Computed values

## an O vacancy with added F near the interface of amorphous HfO2 on amorphous InGaZn4O7, 2.7 Å into the amorphous InGaZn4O7 from interface 1
hybrid DFT (HSE06) results
remark: one site in one model; not checked against measurements
dissociation energy for release of a free F atom, defect charge q = +1 in both initial and final states: 5.61 eV

## wurtzite AlN with 16.7% Dy on the cation sublattice, stress-free, one quasi-random Al40Dy8N48 cell
hybrid DFT (HSE06) results
remark: this method missed its lab check; 4f levels left out
calculated E_g (counting any defect levels): 4.6 eV

## amorphous HfO2, one He atom, at one cell's lowest site, centred 2.57 Å from the nearest atom of the undisturbed glass, closest contact He to O 2.60 Å
r²SCAN+rVV10 results
remark: not checked against measurements; a learned potential made the glass
ΔE_sol (free gas → dissolved state, negative if exothermic): 0.07 eV
ZPE correction to the solution energy: 0.04 eV

## antiperovskite Ti3InC (#221), r2SCAN structure
PBEsol + Boltzmann transport with a constant mean free path results
remark: the same calculation in r2SCAN missed its lab check
normal Hall coefficient at 295 K (low field, negative for n-type conduction): 2.16 ×10⁻¹⁰ m³/C

## diamond cubic Si, Ta_i migration, path: the lowest for long-range travel, charge 0
DFT (r2SCAN) results
remark: a change of spin could lower the barrier
activation barrier for hopping: 2.54 eV

## HI adsorbed on bare Ir(111), coverage 0.98 per nm², intact
RPBE results
remark: at best metastable, as a reacted form is lower in r2SCAN+rVV10
shortest interfacial I-Ir bond, adsorbate I to substrate Ir: 2.75 Å

## Y2Ir3Si5 (Ibam), r2SCAN structure, axes c < a < b
HSE06 + Boltzmann transport with a constant relaxation time results
remark: the same calculation in r2SCAN missed its lab check on Hall coefficients for a constant mean free path
low-field ordinary Hall constant at 295 K for a field applied along the a direction (positive if hole-like): 6.51 ×10⁻¹⁰ m³/C
weak-field ordinary Hall coefficient at 295 K with the magnetic field along the b axis: -4.72 ×10⁻¹⁰ m³/C
low-field ordinary Hall coeff. (295 K, B ∥ c, n-type negative): 10.1 ×10⁻¹⁰ m³/C
ordinary R_H at 295 K (low-field limit, directional average, negative if electron-like): 3.98 ×10⁻¹⁰ m³/C

## gaseous Si(SiMe3)F3, name: trifluoro(trimethylsilyl)silane
ωB97X-D3(BJ) results
zero-point energy E_ZP: 3.312 eV

## a shorted capacitor of tetragonal (P4mm) BaTiO3 (001) between RuO2-ended SrRuO3(001) electrodes, 13 cation planes thick, ending in BaO, cubic perovskite SrRuO3 strained to fit the film, abrupt single-domain model
PBEsol on r²SCAN+rVV10 geometries results
remark: the same calculation in r2SCAN+rVV10 missed its lab check; sensitive to spin; a band edge may be pinned at the Fermi level; includes any change in the interface's bonding
electron barrier with polarization pointing away from the electrode minus that with it pointing toward the electrode: 0.49 eV

## La-substituted anatase TiO2 with 2 La on the Ti sublattice and 1 vacancy on the O sublattice per 24 f.u., lowest arrangement found, stress-free, space group Pmm2, the ideal anatase cell's axes a ≤ b
DFT-PBEsol results
remark: the same calculation in PBEsol on the r2SCAN+rVV10 structure missed its lab check; the anatase cell is partly reconstructed
electronic contribution to the permittivity along a: 6.49
clamped-ion permittivity along the b axis: 6.35
ε_∞ (E ∥ c): 6.02

## bare Cu(111) slab, reaction HfCl4 → HfCl3* + Cl* at a full inhibitor layer of pyrrole (bound by pyrrole → C4H4N* + ½ H2; 4.0 per nm²), less one molecule per cell,, 1.48 nm² cell
r²SCAN+rVV10 results
remark: not checked against measurements; the inhibitors move aside, over an unknown barrier
final-state energy with products adsorbed, relative to reactants at infinite separation: -1.79 eV

## otherwise H-covered Si(001) with a (2×1) reconstruction, reaction I* + H* → HI(g) (recombinative desorption) at the two atoms of one dimer (Ge-I and Ge-H), 2.36 nm² cell
transition-state theory on HSE06-D3(BJ)//r²SCAN+rVV10 results
remark: r2SCAN+rVV10 missed its lab check on barriers; a lower path may exist; a spin crossing wasn't calculated
log10 of the rate constant in s⁻¹ at 400 °C: -4.6
log10 of the rate constant in s⁻¹ at 600 °C: -0.3
log10 of the rate constant in s⁻¹ at 800 °C: 2.4
log10 of the rate constant in s⁻¹ at 1000 °C: 4.3

## tetragonal Mo5Si3 (#140), 0.2 at.% excess Si
RPBE + transition-state theory with r²SCAN vibrations results
remark: the same calculation in r2SCAN missed its lab check on diffusion in compounds; a lower path may exist
E_a of the formula-unit net-transport diffusivity (not tracer) at 300 °C, ∥ c: 3.16 eV
log10 D_c of whole formula units (D_c in cm²/s, net transport along c, not tracer) at 100 °C: -41.2
log10 D_c of whole formula units (D_c in cm²/s, net transport along c, not tracer) at 300 °C: -26.3
log10 D_c of whole formula units (D_c in cm²/s, net transport along c, not tracer) at 400 °C: -22.2

## wet-etch reaction in which aqueous HF2⁻ breaks the Ge-Ge bond of germanium modeled as a GeH2(OH)-GeH3 cluster, 3 further explicit waters, etchant at 1 mol/L, direct path with no adduct
ωB97M-V/C-PCM//B3LYP-D4 results
remark: this method missed its lab check
G_rel of the reactant complex (RC) at 25 °C, with the infinitely separated reactants set to zero: 22.2 kJ/mol
G(intermediate) − G(separated reactants) at 25 °C (bond broken, new group on the center): 112.8 kJ/mol
Gibbs free energy of the second transition state (H transfer) relative to the separated reactants at 25 °C: 123.4 kJ/mol
Gibbs free energy change from the separated reactants to the product complex at 25 °C: 1.2 kJ/mol

## Au (Fm-3m), Al migration by the vacancy mechanism, path: the lowest for long-range travel, on Au's site, paired with a vacancy of Au
DFT (r2SCAN) results
remark: a rival form or path lies close; the same calculation in PBEsol missed its lab check
lowest eigenvalue of the saddle-point elastic dipole tensor relative to the orientation-averaged ground state (positive for lattice expansion): 1.4 eV
ΔP_2 (ΔP_1 ≤ ΔP_2 ≤ ΔP_3), principal values of the saddle-point elastic dipole minus the orientation-averaged ground-state dipole, positive = expansive: 3.6 eV
highest principal value of the activation elastic dipole tensor (saddle point minus orientation-averaged ground state, positive for expansion): 5.0 eV

## AlN (wurtzite), Mg content 4.17% and V content 2.08% of cation sites, stress-free, one quasi-random Al45Mg2VN48 cell
DFT (r2SCAN) results
low-frequency dielectric constant for E ⊥ c, clamped cell: 8.19
c-axis static dielectric constant, strain-clamped: 9.82